DFT results

DFT-r2SCAN gives CuSbS in Pnma a crystallographic density Dx of 5.36 g/cm³, a signed distance to the hull of all other phases (positive above) of 39 meV atom⁻¹ and a cohesion energy of 3.33 eV per atom.

DFT-r2SCAN predicts that YBiSc₂(BO₃)₄ in R3̄ has a crystallographic density Dx of 4.64 g/cm³, a signed distance to the hull of all other phases (positive above) of 5 meV atom⁻¹ and a cohesion energy of 6.64 eV per atom.

RPBE gives the (211) facet of Mo₂CoB₂ in Immm a non-dissociative N₂ adsorption energy with the RPBE functional of -0.45 eV.

DFT-r2SCAN gives the (103) facet of Y₂SbO₂ in I4/mmm an electron work function of 3.78 eV.

DFT-r2SCAN gives a neutral N vacancy in MnScN in P4/nmm a change in total supercell magnetisation on introducing a vacancy of -0.21 Bohr magnetons.

DFT-HSE06 predicts that YScO2(O2) in Cm has a theoretical Eg of 5.47 eV.

DFT-r2SCAN predicts that Ba4ZnO in P4/nmm has a crystallographic density Dx of 4.59 g/cm³, a signed distance to the hull of all other phases (positive above) of 73 meV atom⁻¹, a cohesion energy of 3.01 eV per atom and a Fermi-level density of states of 0.76 per eV per atom.

DFT-r2SCAN gives RbGa₂TiSbO₈ in P4₂/m a compression modulus of 142 GPa.

DFT-r2SCAN gives NdPtSb in F4̄3m (elements: metals) (remark: another defect is cheaper) an energy cost of the most favourable interchange of two atoms of different species of 5.71 eV.

DFT-r2SCAN predicts that Hf₅Nb₁₃Sn₈C₁₂ in P2/m has an average volume per atom of 15.1 Å³ per atom.

r²SCAN+rVV10 gives LiMg2GaTe4 in I-42m an enthalpy of formation of -0.86 eV per atom.

DFT-r2SCAN predicts that RbK₆Li₅Ba₅Zn₆GeF₃₆ in Cm has a signed distance to the hull of all other phases (positive above) of 35 meV atom⁻¹.

DFT-r2SCAN predicts that SrLa₈Zr₇N₁₆ in P1̄ (temperature: 1300, phases: crystal) has a crystal volume V at T = 1300 K from ab initio MD of 15.74 Å³ per atom.

DFT-r2SCAN predicts that the (110) facet of TbCo₂P in Pnma (nonmagnetic calculation) (remark: perhaps lowered by a distortion) has a surface energy per unit area of 1.40 J m-2.

DFT-r2SCAN gives Cr2SnF8 in P2/c an average surface energy of the equilibrium crystal shape of 0.53 J m-2, an area fraction of the dominant facet family in the Wulff shape of 46 %, an equilibrium morphology flatness of 1.38, an elongation of the Wulff shape of 1.08, a sphericity of the Wulff shape of 0.84 and a formation energy E_f of 5 nm NPs of -2.839 eV per atom.

DFT-HSE06 predicts that In₂AlAs₃ in I4̄m2 has a theoretical Eg of 1.13 eV.

DFT-r2SCAN gives K2F in P63/mmc a compression modulus of 12 GPa.

DFT-r2SCAN predicts that Al₅O₆(AsO₄) in Pmn2₁ has a net spin moment of 0.00 μ_B/atom.

DFT-HSE06 gives potassium thioantimonate (K₃SbS₄) in Cmc2₁ a theoretical direct band gap of 3.40 eV and a bandgap calculated with spin–orbit coupling (SOC) of 3.39 eV.

DFT-r2SCAN gives Na₄RuIr₃Ge₄ in Pm an average volume per atom of 17.4 Å³ per atom.

DFT-r2SCAN gives the (0001) surface of Nb2Au2C in P-3m1 a surface energy per unit area of 0.98 J m-2.

band alignment in G0W0 (on r²SCAN's bands) gives the (110) facet of PbSn₃O₈ in C2/c an IP (G0W0, most stable surface) of 8.80 eV and an electron affinity χ at the G_0W_0 level of 6.33 eV.

DFT-r2SCAN predicts that Hf₈Pd₉Sn₇ in F4̄3m has a net spin moment of 0.00 μ_B/atom.

r²SCAN+rVV10 predicts that Y₅Zr₂BCl₁₂ in P1̄ has an average volume per atom of 24.1 Å³ per atom.

r²SCAN+rVV10 predicts that Th(CO₃)(OH)₂ in P2₁ has a rigidity modulus of 37 GPa and a Young's modulus E of 94 GPa.

DFT-r2SCAN predicts that ScAl in Pm3̄m (remark: the magnetic order is undecided) has a net spin moment of 0.04 μ_B/atom.

DFT-r2SCAN gives Sc4Cu3Ag in Im-3m a crystallographic density Dx of 5.59 g/cm³, a signed distance to the hull of all other phases (positive above) of 22 meV atom⁻¹, a cohesion energy of 4.08 eV per atom and a Fermi-level density of states of 0.65 per eV per atom.

DFT-r2SCAN gives the (011) facet of La₂TaVO₆ in P2₁/c a surface energy per unit area of 1.12 J m-2.

DFT-r2SCAN predicts that CuAu₃Be₄ in R3 has a theoretical Eg of 0.00 eV.

r²SCAN+rVV10 predicts that Rb₂SrB₃CN₂ in C2 (remark: the magnetic order is undecided) has a net spin moment of 0.04 μ_B/atom.

DFT (LDA) gives Ta7Si5As6S in P-4m2 an average volume per atom of 15.6 Å³ per atom.

the study of adsorption in HSE06+D4 (starting from r²SCAN's structures) gives the (010) facet of VRh₄Cd₄Zn in Cmmm a ΔE_ads of H (HSE06-D4) of 0.40 eV, a HSE06-D4 adsorption energy of CO of -0.27 eV and an E_ads(H) − E_ads(CO) (HSE06+D4) of 0.67 eV.